Computed values

Calculations on Sr2AuTe (Cmcm) with r2SCAN+rVV10 yield a ρλ figure of merit along the worst transport axis of 270 ×10⁻¹⁶ Ω m². With r²SCAN, we obtain for Y2Ni3Al9 (No. 15) a ρλ figure of merit along the worst transport axis of 38.9 ×10⁻¹⁶ Ω m². Calculations on Pd8SnSb2 (No. 12) with r²SCAN yield a ρλ figure of merit along the worst transport axis of 18.3 ×10⁻¹⁶ Ω m². Calculations on ScMnFeSi2 (I-4m2) with r²SCAN yield a ρλ figure of merit along the worst transport axis of 21.4 ×10⁻¹⁶ Ω m² and a transport spin polarization Pt of 56 %. With r²SCAN, we obtain for Ba2Zn3Sn4Ge (P-4m2) a ρλ figure of merit along the worst transport axis of 246 ×10⁻¹⁶ Ω m². Calculations on Y2PtSi3 (No. 69) with r²SCAN yield a ρλ figure of merit along the worst transport axis of 27.0 ×10⁻¹⁶ Ω m². Calculations on Mg3Zr2In3 (No. 47) with r²SCAN yield a ρλ figure of merit along the worst transport axis of 22.9 ×10⁻¹⁶ Ω m². Calculations on Bi2MnRhO8 (No. 65) with r²SCAN yield a ρλ figure of merit along the worst transport axis of 66.9 ×10⁻¹⁶ Ω m². Calculations on NP-LaPdSn with r²SCAN yield a ρλ figure of merit along the worst transport axis of 26.1 ×10⁻¹⁶ Ω m². With r²SCAN, we obtain for Hf4AlC2N (P63/mmc) a ρλ figure of merit along the worst transport axis of 24.5 ×10⁻¹⁶ Ω m². With r²SCAN, we obtain for W3MnB4 (No. 25) a ρλ figure of merit along the worst transport axis of 16.0 ×10⁻¹⁶ Ω m² and a transport spin polarization Pt of -21 %. With r²SCAN, we obtain for Li2Ca3N6 (No. 51) a ρλ figure of merit along the worst transport axis of 87.8 ×10⁻¹⁶ Ω m² and a transport spin polarization Pt of 6 %. Calculations on Y3PdZn8 (R3m) with r²SCAN yield a ρλ figure of merit along the worst transport axis of 22.9 ×10⁻¹⁶ Ω m². With r²SCAN, we obtain for Mg9Cu2Al3Si7 (P-6) a ρλ figure of merit along the worst transport axis of 131 ×10⁻¹⁶ Ω m². Calculations on Sc2Mg2Hf3 (No. 65) with r²SCAN yield a ρλ figure of merit along the worst transport axis of 40.3 ×10⁻¹⁶ Ω m². With r²SCAN, we obtain for CrRu3P2 (No. 26) a ρλ figure of merit along the worst transport axis of 49.2 ×10⁻¹⁶ Ω m².